## P impurity at the bcc-Mo Σ11(332)[1-10] STGB, 1 solute atom per 0.93 nm²
DFT-r2SCAN results
remark: not checked against measurements
energy change on moving the solute from a substitutional site in bulk Mo to its most stable site on either fracture surface: -2.71 eV

## amorphous InGaZnO_x (In/Ga/Zn molar ratio 3/1/2), O atom (neighbours Ga at 1.87 Å (which has 4 O), Zn at 1.98 Å (4 O), Zn at 1.99 Å (4 O), In at 2.54 Å (4 O); 3.35 Å from the defect) at an O vacancy (charge 0; the missing O was bonded to 2 In and 1 Ga; nearest metals Ga at 1.5 Å, In at 1.8 Å, In at 2.5 Å, Ga at 3.4 Å and Zn at 3.5 Å)
LAK with a full core hole on r2SCAN geometries results
remark: such values missed their lab check; a learned potential made the glass
O K-edge onset energy relative to that of the same atom in the defect-free cell: -0.53 eV
defect-induced shift of the same atom's O K-edge absorption centroid: 0.10 eV

## Rh(111) carrying one adatom, reaction Rh* + Hacac(g) → Rh(acac)(g) + 0.5 H2(g) at the added Rh atom (originally bonded to 3 Rh), surface unit cell of 1.55 nm²
RPBE//r2SCAN+rVV10 results
remark: not checked against measurements; another spin state is close in energy; its electronic state is in doubt; r2SCAN+rVV10's magnetism here may be an artefact
overall reaction energy, normalised to the number of atoms removed: 2.17 eV

## gas-phase dissociative ionization e⁻ + MoCpMe(CO) → MoCp(CO) + CH3⁺ + 2 e⁻
ωB97M-V//ωB97X-D3(BJ) results
remark: not checked against measurements; a ground state's spin is unsure
thermochemical threshold at 0 K: 12.20 eV

## wurtzite GaN containing 33.3 at.% lanthanum relative to total cations, fully relaxed, single Ga₃₂La₁₆N₄₈ SQS, single domain
DFT-PBEsol results
remark: not checked against measurements
C11: 160 GPa
C12: 92 GPa
C13: 100 GPa
C33: 200 GPa
C44: 32 GPa

## Al substituting for Si at the coincidence interface of Si-terminated CoSi2(111) with β-Si3N4(0001), one solute atom per 0.49 nm², matched at 4:1 surface cells, rotated by 0°, Si3N4 strained by -1.2% and -1.2%
DFT-PBEsol results
remark: the same calculation in r2SCAN missed its lab check; an idealized interface, with no sites tried inside the Si3N4; the fracture surfaces are metastable; includes a transfer of charge that parted faces wouldn't have
change in Griffith work of interfacial separation per solute atom (Rice-Wang, negative if embrittling), solute on the Si₃N₄ fracture surface: 1.58 eV

## aqueous oxidation of the Si-H bond of Si(SiH3)(PH2)(OH)-H (a cluster model of silicon with phosphorus) by HO2⁻, 3 additional explicit water molecules, 1 M etchant, stepwise oxidation
ωB97M-V/SMD//B3LYP-D4 results
remark: this method missed its lab check
G(reactant complex) − G(separated reactants) at 25 °C: -7.9 kJ/mol
Gibbs free energy change at 25 °C from the separated reactants to transition state 1 (Si-O bond-forming step): 14.6 kJ/mol
relative Gibbs energy of the intermediate adduct (25 °C, separated reactants taken as zero): -5.1 kJ/mol
ΔG(separated reactants → product complex) at 25 °C: -455.2 kJ/mol

## gaseous [CuF]2, name: copper monofluoride dimer
ωB97X-D3(BJ) results
zero point energy (ZPE): 0.119 eV

## gaseous SiCl3(dmae)⁺, doublet, cation of: trichloro(2-dimethylaminoethoxy)silane
ωB97X-D3(BJ) results
zero point energy (ZPE): 4.107 eV

## amorphous TiO₂ with 4.1×10¹⁴ OH/cm², HfCl4 adsorbed on a full inhibitor layer of pyridine (bound by pyridine + H* → C5H6N*; 1.4 per nm²), less one molecule per cell,, 1.46 nm² surface unit cell
transition-state theory on r2SCAN+rVV10 results
remark: not checked against measurements; one patch of a glass that a learned potential made; with estimated vibrations
Arrhenius E_des for intact molecular desorption at 250 °C: 2.40 eV
log10(ν_des / s⁻¹) for desorption of the intact molecule at 250 °C: 18.1
log10 of the rate coefficient for molecular desorption in s⁻¹ at 150 °C: -10.5
log10 of the rate coefficient for molecular desorption in s⁻¹ at 250 °C: -5.0
log10 of the rate coefficient for molecular desorption in s⁻¹ at 350 °C: -1.3

## clean (0001) surface of ruthenium, reaction Hf(NMe2)4 → Hf(NMe2)3* + NMe2* (Hf(NMe2)4 = tetrakis(dimethylamido)hafnium) at a full inhibitor layer of hexamethyldisilazane (bound by SiMe3(NHSiMe3) → Si2C6H18N* + ½ H2; 1.9 per nm²), at a gas pressure of 10 Pa, in a 1.57 nm² simulation cell
transition-state theory on optB88-vdW//r2SCAN+rVV10 results
remark: not checked against measurements; an unconfirmed saddle; the inhibitors move aside, over an unknown barrier; with estimated vibrations
log10(k/s⁻¹) from the adsorbed state at 250 °C: -2.8

## BN (F-43m), Sb on B's site
r2SCAN with HSE06 band edges results
remark: an unsure finite-size correction; the host's gap may be too narrow
ε(2+/+) − E_v: 3.94 eV
E_c − ε(2+/+): 1.85 eV

## Rh₅B₄ (rhodium boride) (P6₃/mmc), r2SCAN-relaxed structure
LAK + Boltzmann transport with a constant mean free path results
remark: the same calculation in r2SCAN missed its lab check
n_H(295 K) from the magnitude of the mean Hall coefficient: 2.19 ×10²² cm⁻³
295 K Hall mobility per nm of MFP: 1.81 cm² V⁻¹ s⁻¹

## *COOH → *CO₂ + *H on the Al/Ni-terminated NiAl(110) facet
r2SCAN+rVV10//rev-vdW-DF2 results
remark: the same calculation in rev-vdW-DF2 missed its lab check
activation barrier relative to the adsorbed reactant: 0.95 eV

## IrPdB (iridium palladium boride) (Fdd2), crystal structure from r2SCAN, cell edges c, a, b in order of increasing length
LAK + Boltzmann transport with a constant mean free path results
remark: the same calculation in r2SCAN missed its lab check
ordinary Hall effect (OHE) coefficient in a weak a-axis magnetic field at 295 K (negative for electrons): -4.87 ×10⁻¹⁰ m³/C
ordinary R_H at 295 K (H ∥ b, low-field limit, negative if electron-like): -0.953 ×10⁻¹⁰ m³/C
R_H (ordinary, B → 0, B ∥ c, T = 295 K, negative if electron-like): 1.13 ×10⁻¹⁰ m³/C
ordinary Hall coefficient R_0 in the weak-field limit at 295 K, averaged over directions (negative for electron-like carriers): -1.57 ×10⁻¹⁰ m³/C

## one H atom captured in an O vacancy in a-InGaZnO_x (In:Ga:Zn = 1:3:6), H attached to Zn (1.67 Å) and a second Zn (1.74 Å), 2.83 Å from the closest O, charge state q = +1
DFT-r2SCAN results
remark: a learned potential made the glass; this method's wavenumbers just missed their lab check
highest harmonic wavenumber of H: 1442 cm-1
Bader atomic charge of H: -0.44 e

## TaC (tantalum carbide) (Fm-3m), silicon diffusion via vacancies, substitutional on the C site, paired with V_C
DFT-r2SCAN results
Bader charge on Si at the saddle point: 0.80 e
μ(Si) at the transition state: 0.0 μ_B
saddle-point relaxation volume: 14.5 Å3
closest Si-C contact in the saddle-point configuration: 1.96 angstrom
closest Si-Ta contact in the saddle-point configuration: 2.28 angstrom

## gaseous Ca(Me-amd)2, Me-amd: N,N'-dimethylacetamidinato
PBE0-D3(BJ) results
minimum Ca-N distance from the central atom to a ligand: 2.320 angstrom
longest Ca–N distance from central atom to ligand: 2.323 angstrom
intrinsic atomic orbital (IAO) charge of the central Ca atom: 1.75 e
Bader charge of the central Ca atom: 1.60 e

## bare Pt(111), surface Pt atom (bonded to 9 Pt, and to O of the adsorbate; 0.1 Å above the adsorbate-free surface's top heavy atom; one of 5 alike) beside the adsorbed product of the step RuO4 → RuO3* + O*, coverage 0.94 per nm²
PBEsol ΔSCF on r2SCAN+rVV10 geometries results
remark: its lab check passed, but had no case like this; the program warned about the relaxation's electronic state; the product may have lower forms
Pt 4f7/2 binding energy (referenced to the Fermi level, calibrated to one measured line): 71.23 eV
Pt 4f7/2 relative binding energy (substrate line set to zero): 0.17 eV

## amorphous In-Ga oxide (In:Ga = 3:1), O atom (bonded to 3 Ga at 1.85 to 2.14 Å), defect-free, quenched sample 4
LAK on r2SCAN geometries results
remark: such values missed their lab check; a learned potential made the glass
¹⁷O quadrupole coupling constant (C_Q): 3.70 MHz

## HfO₂ (hafnium oxide) (Pca2₁), substitutional fluorine on the oxygen site, charge 0, spin 1/2, on the O site with 3 Hf at a mean 2.10 Å, about C1 symmetry, nucleus: F with 3 Hf at 2.19 to 2.28 Å and 1 O at 2.49 Å, part of the defect, 2.19 Å from the atom with the most spin
DFT-HSE06 results
remark: this charge is never the stable one; the electron may be partly the host's own
N↑ − N↓ in the atom's Voronoi cell: 0.008 electrons

## Sc(CH3)Br2 adsorbed on Al/Sc-terminated Al3Sc(111)
rev-vdW-DF2 results
remark: this method missed its lab check
formation energy relative to Sc(s), HBr(g), CH₄(g) and H₂(g): -4.90 eV

## diamond (C), indium on a lattice site, defect charge +1, spin moment 2 μ_B, concentration 1·10²⁰ cm⁻³, neglecting scattering by free electrons and holes
r2SCAN + T-matrix and Boltzmann transport results
remark: this method missed its lab check on dopants that give free carriers; leaves out scattering by the defect's spin or reorientation; rough, as its spin state depends on the k-points
mean phonon scattering rate at 4 THz due solely to defect-induced IFC changes: 1.8 ns⁻¹
mean phonon scattering rate at 6 THz due solely to defect-induced IFC changes: 11 ns⁻¹
mean phonon scattering rate at 8 THz due solely to defect-induced IFC changes: 51 ns⁻¹
mean phonon scattering rate at 12 THz due solely to defect-induced IFC changes: 320 ns⁻¹
mean phonon scattering rate at 16 THz due solely to defect-induced IFC changes: 250 ns⁻¹
mean phonon scattering rate at 24 THz due solely to defect-induced IFC changes: 130 ns⁻¹

## polar orthorhombic (Pca21) HfO2 with Ce on 6.25% of the cation sites, clamped to the polar phase's (001) plane at -3% biaxial strain, in its own lowest orientation, one quasi-random Hf30Ce2O64 cell
r2SCAN+rVV10 results
mean net Bader charge of Ce: 2.41 e
mean net Bader charge of Hf: 2.73 e
mean net Bader charge of O: -1.35 e

## H-containing amorphous SiOCN (11 at.% H, simulated as Si₄₀O₄₀N₁₈C₁₀H₁₄), reaction Si-N + NH3 → Si-NH2 + H-N of one molecule with one Si-N bond, single representative site, bond length 1.73 Å, nearest neighbors 2 O, 1 N and 1 C for the attacked Si and 3 Si for the leaving N, Si–N–Si angles of 116° and 118° with the breaking bond
r2SCAN+rVV10 results
remark: this method missed its lab check on reaction energies; the glass is a bond-switching model; the attacked bond doesn't fully break
reaction energy relative to the gas-phase molecule and the pristine glass (negative = exothermic): 1.68 eV

## β-Ga₂O₃, nickel diffusing interstitially, path: the lowest for long-range travel along one line, charge +1
DFT-r2SCAN results
remark: a rival form or path lies close; the supercell may bias an open shell's anisotropy; not checked against measurements
slope of migration energy vs. tensile biaxial strain in the (001) plane: 6 meV/%
strain coefficient of the migration energy under uniaxial tension along [100]: -4 meV/%

## isolated neutral K–Co atom pair, energies in the center-of-mass system, collision at zero impact parameter, lowest state found
scalar-relativistic LDA results
remark: not checked against measurements
apsis of the collision at 1000 eV: 0.4957 angstrom
apsis of the collision at 3000 eV: 0.3311 angstrom

## methylated amorphous SiO₂ with 2.8 Si-CH₃/nm² and 1.4 OH/nm² (model of SiOCH), reaction O-H* + Ru(EtCp)2 → O-Ru(EtCp)* + EtCpH (Ru(EtCp)2 = bis(ethylcyclopentadienyl)ruthenium) at a full inhibitor layer of tris(dimethylamino)(methyl)silane (bound by SiMe(NMe2)3 + H* → SiC5H15N2* + C2H7N; 0.7 per nm²), at a gas pressure of 10 Pa, in a 1.45 nm² simulation cell
transition-state theory on optB88-vdW//r2SCAN+rVV10 results
remark: not checked against measurements; one patch of a glass that a learned potential made; the slab may have a lower form; with estimated vibrations
Arrhenius activation energy referenced to the adsorbed state at 250 °C: 2.10 eV
log10(k/s⁻¹) from the adsorbed state at 250 °C: -7.0
log10(k_rev/s⁻¹) at 250 °C: 7.5
Arrhenius activation energy for product desorption into the gas phase at 250 °C: 1.47 eV
log10(k_des/s⁻¹) of the gaseous product at 250 °C: 5.1
log10 of the reaction probability at 250 °C: -19.9

## H–Ge(100)(2×1) with one Ge–H bond per dimer atom, band of the skeletal bend at N bonded to two C and Ge (mixed with the Ge-N stretch of N bonded to two C and Ge; skeletal bend at Ge bonded to three Ge and N; one mode per cell) at the reacting site after the step Ge-H* + SiMe3(NMe2) → Ge-NMe2* + SiHMe3, 1.3 nm² supercell
DFT-PBEsol results
remark: the product may have lower forms
wave number (harmonic): 326 cm-1

## the gas-phase reaction Ti(NMe2)3(O2CH) → TiH(NMe2)3 + CO2
ωB97M-V//PBE0-D3(BJ) results
remark: not checked against measurements
reaction enthalpy at 298 K: 153.3 kJ/mol
free energy change ΔG for the reaction at 298 K, 1 bar: 110 kJ/mol
free energy change ΔG for the reaction at 500 K, 1 bar: 79 kJ/mol
free energy change ΔG for the reaction at 700 K, 1 bar: 48 kJ/mol

## low-density non-crystalline InGaZnO₄ (mass density 5.24 g/cm³), O atom (bonded to 1 In, 1 Ga and 1 Zn at 1.81 to 2.29 Å), defect-free quenched configuration #7
DFT-r2SCAN results
remark: such values missed their lab check; a learned potential made the glass
¹⁷O quadrupole coupling constant (C_Q): 5.14 MHz
asymmetry parameter η of the electric field gradient tensor: 0.18

## an O vacancy near the interface of amorphous Al2O3 on bixbyite In2O3(001), 7.3 Å into the bixbyite In2O3 from interface 1
DFT-HSE06 results
remark: one site in one model; shallow levels aren't counted
most stable charge state from the valence-band maximum to the conduction-band minimum of bixbyite In₂O₃: 2 e